First-principles data

With SevenNet-l3i5 (machine-learned potential), we obtain for ordered Ge0.25Si0.75 in R3m ((0001) in-plane biaxial strain of +1.5%, no out-of-plane cell relaxation) a lowest optical-branch frequency at the BZ center (negative for an imaginary mode) of 114.0 cm⁻¹.
With SevenNet-0 (machine-learned potential), we obtain for Sn3STe2 in P-3m1 (+2% [0001] uniaxial strain, lateral dimensions fixed) a lowest optical-branch frequency at the BZ center (negative for an imaginary mode) of -65.83 cm⁻¹.
Calculations on 3R-CuInO2 (+1.5% (11-20) biaxial strain) with PET-OMAD-S (machine-learned potential) yield a lowest optical-branch frequency at the BZ center (negative for an imaginary mode) of 120.0 cm⁻¹.
Calculations on CaF2 in Fm-3m with DFT-PBEsol yield a lowest optical-branch frequency at the BZ center (negative for an imaginary mode) of 250.3 cm⁻¹ and a mean electronic dielectric constant ε∞ of 2.316. In experiments on CaF2 (Fm-3m), the electronic permittivity is 2.06 (fluorite, at optical frequencies).
With DFT-r2SCAN, we obtain for ThTc2Si2 in I4/mmm a lowest optical-branch frequency at the BZ center (negative for an imaginary mode) of 77.29 cm⁻¹.
With MACE-MPA-0 (machine-learned potential), we obtain for Sr2AgTlO4 in P4/mmm a lowest optical-branch frequency at the BZ center (negative for an imaginary mode) of -120.0 cm⁻¹.
Calculations on wurtzite GaSb ((0001) in-plane biaxial strain of +1%, no out-of-plane cell relaxation) with PET-OMAD-S+D3(BJ) (machine-learned potential) yield a lowest optical-branch frequency at the BZ center (negative for an imaginary mode) of 37.98 cm⁻¹.
Calculations on Cu2NiSn in Pm with MACE-MPA-0 (machine-learned potential) yield a lowest optical-branch frequency at the BZ center (negative for an imaginary mode) of 86.60 cm⁻¹.